Computed values

| formula | space group | case | functional | remark | substitution energy [eV] |
|---|---|---|---|---|---|
| CuAsO₄ | No. 82 | Zn substitutional on Cu, 1 out of 4 | HSE06 | doubtful: it includes the strain energy of another functional's geometry | -0.78 |
| Ti₅ZnGa₂ | No. 12 | Hg substitutional on Zn, 1 out of 4 | r2SCAN | - | 0.14 |